r2SCAN meta-GGA run on Au2Si2Th in I4/mmm, no. 139 finished: cell volume per atom = 19.2 A^3/atom
r2SCAN meta-GGA run on GaPtRuSc6 in Immm, no. 71 finished: cell volume per atom = 20.8 A^3/atom
r2SCAN+rVV10 run on Cl4GeI2Rb2 in I4/mmm, no. 139 finished: cell volume per atom = 31.3 A^3/atom
r2SCAN meta-GGA run on Ru2ZrIn in Fm-3m finished: cell volume per atom = 16.8 A^3/atom